free pair of neutral gallium and silver atoms, lowest state identified, negative values mean the silver end is negative | scalar-relativistic r²SCAN | dipole moment (0.7 Å apart) -2.16 D | dipole moment (0.8 Å apart) -1.82 D | dipole moment (0.9 Å apart) -1.30 D | dipole moment (1 Å apart) -0.18 D | dipole moment (1.1 Å apart) -0.99 D | dipole moment (1.2 Å apart) -0.71 D
substitutional N on the O site in amorphous In-Zn-O (In:Zn = 1:2), total charge 0, r(N–Zn) = 1.88 Å, r(N–In) = 2.05 Å and 2.11 Å | DFT (r2SCAN) (remark: a learned potential made the glass) | Bader charge of that N -1.13 e
Ag_Si in RhSi(011) (MnP type, Si termination, depth 1.4 Å), shortest axis b, longest axis c, silver relaxes out of the lattice site | rev-vdW-DF2 (remark: this method missed its lab check on pure metals) | substitution energy (Ag taken from solid Ag, Si returned to solid Si) 2.75 eV | segregation energy (from the like site 4.2 Å deep, negative if this site is favored) -0.67 eV
PtAl (space group P2_13, No. 198), freestanding 0.98 nm (100) film, 8 atomic layers, both surfaces Al/Pt-terminated and cleaved 0.92 Å above the next Al/Pt layer | DFT (r2SCAN) | relaxed interlayer spacing (layers 1 and 2 from the top) 0.723 Å | relaxed interlayer spacing (layers 2 and 3 from the top) 1.633 Å | relaxed interlayer spacing (layers 3 and 4 from the top) 0.838 Å
OH on Rh(111) with 6.0 preadsorbed Cl atoms per nm², periodic surface cell of 1.01 square nanometres | rev-vdW-DF2 | shortest bond from adsorbate O to surface Rh 2.09 Å | O-H bond length within the adsorbate 0.98 Å
amorphous SiO2 surface with an OH density of 4.1 nm⁻², reaction Ru(C6H6)(chd) → Ru(C6H6)* + chd (Ru(C6H6)(chd) = (benzene)(1,3-cyclohexadiene)ruthenium) at a full inhibitor layer of (dimethylamino)trimethylsilane (bound by SiMe3(NMe2) + H* → SiC3H9* + C2H7N; 2.8 per nm²), 1.45 nm² periodic slab model | rev-vdW-DF2//r²SCAN+rVV10 (remark: not checked against measurements; a spectator ligand has slipped on or left its metal; one patch of a glass that a learned potential made; the slab has a lower form) | reaction energy (from the separated reactants to the separated products) 3.49 eV
a-InGaZnO4, Zn atom (bonded to 4 O; 2.38 Å from the defect) at interstitial H (charge -1; as a hydroxyl; nearest metals Zn at 2.4 Å, Zn at 2.4 Å, Zn at 2.4 Å, Zn at 2.9 Å and Zn at 3.0 Å) | DFT (r2SCAN) (remark: not checked against measurements; a learned potential made the glass; metals trap two of the electrons, and in HSE06 such forms are almost never as stable as charge +1; includes a lasting rearrangement of the glass; without the cell's charged background, about 0.2 eV higher per unit of positive charge; with the core hole its sign may differ) | initial-state Zn 1s binding-energy shift (relative to its element's mean in the defect-free film) -0.18 eV | initial-state Zn 1s binding-energy shift (relative to the same atom without the defect) -0.12 eV
(001)-oriented polar orthorhombic Hf0.5Zr0.5O2 (space group Pca2_1) between short-circuited (110)-oriented tungsten electrodes, 8 cation planes thick, ordered alloy, bcc W strained to fit the film, abrupt single-domain model, polarization counted from cubic fluorite, with 1/2 O added for each outermost cation at its top interface, at the bottom electrode | r²SCAN+rVV10 (remark: this method missed its lab check; includes any change in the interface's bonding) | change in the electron barrier on polarization switching (pointing away from the electrode minus toward it) -0.37 eV | change in the electron barrier on polarization switching (pointing away from the electrode minus toward it, scaled to a thick film) -0.36 eV | effective screening length -0.029 Å